DFT results

Compound  Space group  Method  Remark  Magnetic moment [μ_B/atom]
rhombohedral Ra2ZrTaO6  R-3m, rhombohedral  r2SCAN meta-GGA  -  0.00
zincospiroffite (Zn2Te3O8)  -  HSEsol  -  0.00
In2Ti6N7  P63/mmc  r2SCAN meta-GGA  -  0.00
HfSnO4  P2/c  r2SCAN meta-GGA  -  0.00
tetragonal SiS4  P-4c2, tetragonal  r2SCAN meta-GGA  -  0.00
orthorhombic RbKLiAlAs2  Cmce, orthorhombic  HSE06+D3  -  0.00
trigonal Ba2Au12Ge7  P-3, trigonal  r2SCAN meta-GGA  -  0.00
rhombohedral Pt4Si  R-3m, rhombohedral  r2SCAN meta-GGA  -  0.00
tetragonal Pr3Nd2Pt2Bi  I-42m, tetragonal  r2SCAN meta-GGA  4f moments left out  0.00
monoclinic Hf2Zr2TiC3N2  C2/m, monoclinic  r2SCAN meta-GGA  -  0.00
orthorhombic cobalt gallate  Imma, orthorhombic  HSE06 hybrid DFT  -  0.00
YBi2O4Cl  P4/mmm  r²SCAN+U  -  0.00
tetragonal PbMgTeO6  P4_2nm, tetragonal  r2SCAN meta-GGA  -  0.00
orthorhombic CsSi27Sb3  Cmmm, orthorhombic  r2SCAN meta-GGA  -  0.00
rhombohedral CuZnSc2GaO6  R3m, rhombohedral  r2SCAN meta-GGA  -  0.00
orthorhombic TiW7As2  Pmma, orthorhombic  r2SCAN meta-GGA  -  0.00